Simulation summary

monoclinic HfO₂, pair made of fluorine substituting for oxygen and niobium substituting for hafnium, charge 0, spin 1, on the O site with 3 Hf at a mean 2.08 Å, about C1 symmetry, nucleus: Hf with 7 O at 2.05 to 2.26 Å, 3.35 Å from the atom with the most spin by DD-PBE0 on HSE06 geometries => integrated spin magnetization in the atom's Voronoi volume 0.007 electrons
3C-SiC in F-43m, scandium substituting for silicon, 3C polytype, charge 0, spin 1/2, about C3v symmetry, nucleus: Si with 4 C at 1.87 to 1.88 Å, 1.87 Å from the atom with the most spin, mean of 3 alike by hybrid DFT (HSE06) => integrated spin magnetization in the atom's Voronoi volume 0.002 electrons, s contribution to the site's PAW-sphere spin magnetisation -0.003 electrons, PAW-sphere p spin population of the atom -0.006 electrons, integrated d spin density inside the atomic PAW sphere 0.009 electrons